With r2SCAN, we obtain for chalcopyrite CdSiAs2 [I-42d] a band edge's slope at 300 K (valence edge at a fixed lattice) of 0.08 meV/K, a band edge's zero point shift (valence edge at a fixed lattice) of 18 meV and a band edge's shift at 300 K (valence edge at a fixed lattice) of 32 meV.

With r2SCAN, we obtain for ordered Ga0.25Al1.75O3 [No. 148] a band edge's slope at 300 K (valence edge at a fixed lattice) of 0.29 meV/K, a band edge's zero point shift (valence edge at a fixed lattice) of 428 meV and a band edge's shift at 300 K (valence edge at a fixed lattice) of 464 meV.

Calculations on chalcopyrite zinc silicon diarsenide with r2SCAN yield a band edge's slope at 300 K (valence edge at a fixed lattice) of 0.10 meV/K, a band edge's zero point shift (valence edge at a fixed lattice) of 19 meV and a band edge's shift at 300 K (valence edge at a fixed lattice) of 39 meV.

Calculations on Hf7ZrO16 [P1] with r2SCAN yield a band edge's slope at 300 K (conduction edge at a fixed lattice) of -0.32 meV/K, a band edge's zero point shift (conduction edge at a fixed lattice) of -273 meV and a band edge's shift at 300 K (conduction edge at a fixed lattice) of -320 meV.

With r2SCAN, we obtain for Sn2CdBeP4 [No. 82] a band edge's slope at 300 K (conduction edge at a fixed lattice) of -0.23 meV/K, a band edge's zero point shift (conduction edge at a fixed lattice) of -42 meV and a band edge's shift at 300 K (conduction edge at a fixed lattice) of -88 meV.

Calculations on larnite (calcium orthosilicate) with r2SCAN yield a band edge's slope at 300 K (conduction edge at a fixed lattice) of -0.48 meV/K, a band edge's zero point shift (conduction edge at a fixed lattice) of -250 meV and a band edge's shift at 300 K (conduction edge at a fixed lattice) of -327 meV.

With r2SCAN, we obtain for ordered In0.125Ga0.875As [No. 216] a band edge's slope at 300 K (conduction edge at a fixed lattice) of -0.08 meV/K, a band edge's zero point shift (conduction edge at a fixed lattice) of -11 meV and a band edge's shift at 300 K (conduction edge at a fixed lattice) of -29 meV.

Calculations on ordered Mg0.75Cd0.25Te [No. 215] with r2SCAN yield a band edge's slope at 300 K (valence edge at a fixed lattice) of 0.36 meV/K, a band edge's zero point shift (valence edge at a fixed lattice) of 52 meV and a band edge's shift at 300 K (valence edge at a fixed lattice) of 135 meV.

Calculations on PdNa2C2 [No. 164] with r2SCAN yield a band edge's slope at 300 K (conduction edge at a fixed lattice) of 0.00 meV/K, a band edge's zero point shift (conduction edge at a fixed lattice) of -19 meV and a band edge's shift at 300 K (conduction edge at a fixed lattice) of -18 meV.

Calculations on Y3CuGeSe7 [P63] with r2SCAN yield a band edge's slope at 300 K (conduction edge at a fixed lattice) of -0.40 meV/K, a band edge's zero point shift (conduction edge at a fixed lattice) of -60 meV and a band edge's shift at 300 K (conduction edge at a fixed lattice) of -143 meV.

Calculations on ordered Hf0.25Zr0.75O2 [No. 2] with r2SCAN yield a band edge's slope at 300 K (conduction edge at a fixed lattice) of -0.12 meV/K, a band edge's zero point shift (conduction edge at a fixed lattice) of -222 meV and a band edge's shift at 300 K (conduction edge at a fixed lattice) of -234 meV.

With r2SCAN, we obtain for Mg2GeO4 [Fd-3m] a band edge's slope at 300 K (conduction edge at a fixed lattice) of -0.23 meV/K, a band edge's zero point shift (conduction edge at a fixed lattice) of -202 meV and a band edge's shift at 300 K (conduction edge at a fixed lattice) of -233 meV.

With r2SCAN, we obtain for scheelite-type calcium molybdenum oxide [No. 88] a band edge's slope at 300 K (valence edge at a fixed lattice) of 0.46 meV/K, a band edge's zero point shift (valence edge at a fixed lattice) of 305 meV and a band edge's shift at 300 K (valence edge at a fixed lattice) of 379 meV.

With r2SCAN, we obtain for ordered Ga0.25Al0.75P [No. 215] a band edge's slope at 300 K (valence edge at a fixed lattice) of 0.18 meV/K, a band edge's zero point shift (valence edge at a fixed lattice) of 51 meV and a band edge's shift at 300 K (valence edge at a fixed lattice) of 85 meV.

Calculations on delafossite silver aluminium oxide [No. 166] with r2SCAN yield a band edge's slope at 300 K (valence edge at a fixed lattice) of 0.05 meV/K, a band edge's zero point shift (valence edge at a fixed lattice) of 126 meV and a band edge's shift at 300 K (valence edge at a fixed lattice) of 128 meV.

Calculations on antifluorite disodium selenide with r2SCAN yield a band edge's slope at 300 K (conduction edge at a fixed lattice) of -0.27 meV/K, a band edge's zero point shift (conduction edge at a fixed lattice) of -54 meV and a band edge's shift at 300 K (conduction edge at a fixed lattice) of -111 meV.